Computed values

compound; symmetry; system; functional; atomic volume [Å^3/atom]
Br₃ClI₂Rb₂W; Fmm2, #42; under uniaxial strain of -0.5% in the [100] direction; DFT (PBEsol); 33.0